HSE gives a Zn-for-La substitution in hexagonal La2O3 (No. 164) (charge +1, spin 1, about Cs symmetry, nucleus: La with 7 O at 2.30 to 2.70 Å, 2.7 Å from the atom with the most spin, mean of 2 alike) (remark: a lower, rearranged state exists) a net unpaired spin inside the atomic Voronoi polyhedron of 0.011 electrons, a s-orbital spin population in the atom's PAW sphere of 0.001 electrons, an integrated p spin density inside the atomic PAW sphere of 0.009 electrons, an atomic d spin population ρ_d (PAW sphere) of -0.003 electrons and a f-electron spin density integrated over the atomic PAW sphere of 0.003 electrons. r²SCAN predicts that an O atom (bonded to 3 Ga; 2.67 Å from the defect) at an O vacancy (charge +2; the missing O was bonded to 3 Ga; nearest metals Ga at 2.2 Å, Ga at 2.3 Å, Ga at 2.3 Å, Ga at 3.4 Å and In at 3.4 Å) in amorphous indium gallium oxide with an atomic In:Ga ratio of 1:5 (remark: not checked against measurements; a learned potential made the glass; without the cell's charged background, about 0.2 eV higher per unit of positive charge; with the core hole its sign may differ) has an O 1s binding energy shift in the initial-state approximation, relative to the O mean in the pristine film of 1.05 eV and an initial-state O 1s core-level binding energy shift relative to the same atom in the defect-free structure of 0.45 eV. r²SCAN gives an O atom (bonded to 4 Ga; 2.90 Å from the defect) at an O vacancy (charge +2; the missing O was bonded to 3 Ga; nearest metals Ga at 1.6 Å, Ga at 2.1 Å, Ga at 2.2 Å, Ga at 3.1 Å and Ga at 3.3 Å) in amorphous Ga2O3 (remark: such values missed their lab check; a learned potential made the glass; includes a lasting rearrangement of the glass) a ¹⁷O quadrupolar coupling constant C_Q of 1.68 MHz and a η_Q of 0.67. optB86b-vdW on r²SCAN geometries predicts that a Pd-for-W substitution in WC (No. 187) (remark: not checked against measurements) has a defect formation energy of dissolved Pd, chemical potentials fixed by bulk Pd and bulk W of 3.63 eV. ωB97M-V/C-PCM//B3LYP-D4 gives aqueous Ge–Ge hydrolysis of the germanium model cluster Ge(GeH3)(OH)2–GeH3 (2 further explicit waters, in pure water, direct path with no adduct) (remark: this method missed its lab check; ωB97M-V's barriers for Ge and SiGe are far above those from measured etch rates) an overall free-energy barrier ΔG‡ (25 °C, largest climb from the reactants or any earlier minimum) of 149.4 kJ mol⁻¹ and a log10 of the reaction rate per bond in 1/s from the Eyring equation for pure water at 25 °C of -13.4. a mean-field microkinetic model on r²SCAN+rVV10//rev-vdW-DF2 (worse than guessing on published processes) predicts that thermal ALD of HfSi on Si-terminated HfSi(210) (axes b < c < a) from Hf(CH3O)(MeCp)2(CH3), then Si2Cl6, then H2 (doses: 10 Pa for 2 s then 100 Pa for 10 s then 100 Pa for 10 s, with 5 s purges) (remark: this model missed its lab check; the model has no sink for the precursor's carbon, so any that stays limits growth; some by-products' volatility is assumed; no growth of HfSi, with solid C favoured; that may be false, as this functional puts deposition too far uphill) has a net Hf GPC at 100 °C of 0.00 atoms/nm² and a net Si GPC at 100 °C of 0.00 atoms/nm². optB88-vdW//rev-vdW-DF2 gives the reaction Zr(MeCp)2* + H* → Zr(MeCp)* + MeCpH* on Si-terminated ZrSi2(021) (axes c < a < b) (MeCpH: 1-methylcyclopentadiene) (remark: the same calculation in rev-vdW-DF2 missed its lab check; the saddle is only one stage's, and another may be higher; DFT didn't follow the whole path) an E_act vs. separately adsorbed reactants of 2.17 eV. rev-vdW-DF2//r²SCAN+rVV10 gives the etch reaction CuCl(s) + 2 NMe3(g) → CuCl(NMe3)2(g) of solid CuCl (F-43m) (remark: only r2SCAN+rVV10 has a lab check's verdict) a ΔE_overall per atom removed of 0.02 eV. rev-vdW-DF2 on r²SCAN+rVV10 geometries predicts that the reaction Si-O + CH3OH → Si-OCH3 + H-O of one molecule with one Si-O bond in La2Si2O7 with an amorphous structure (at one 1.62 Å bond picked for a low transition state, with the attacked Si bonded to 4 O, and the leaving O to 1 Si and 2 La at angles of 85° and 125° to the bond) (remark: the same calculation in r2SCAN+rVV10 missed its lab check on reaction energies; a learned potential made the glass; other bonds change too; the search is unsure in glasses with a metal) has a product-state energy with the free molecule plus empty glass as the zero of energy (negative = more stable) of -0.47 eV. rev-vdW-DF2 predicts that the band of the O-H stretch of hydrogen-bonded OH bonded to two Al (the higher in wavenumber of 2 such; 2 modes per cell) at the reacting site after the step O-H* + MoOCl4 → O-MoOCl3* + HCl on hydroxylated α-Al2O3(0001) surface with 15.3 bridging OH groups per nm² (1.4 nm² cell) (remark: not checked against measurements; the product may have lower forms) has an absolute IR intensity A per cell (E-field perpendicular to the surface) of 120 km/mol. DFT-LDA gives vacancy-compensated Al-doped ZnO in the layered hexagonal phase, kept flat, with 8.33% Al and 4.17% vacancies per cation site (stress-free, one quasi-random Zn42Al4O48 cell) an a of 3.360 Å and a c-axis lattice constant of 4.374 Å. r²SCAN predicts that the H-decorated N vacancy close to the interface of Si3N4 on Si(001) (2.1 Å into the amorphous Si3N4 from interface 1) (remark: one site in one model; includes a wider rearrangement of the stack; the defect moves or rebonds away from this site; not checked against measurements) has a reaction energy ΔE for passivation with a reservoir of H2 molecules (Fermi level in the middle of the silicon band gap, negative when exothermic) of -2.74 eV.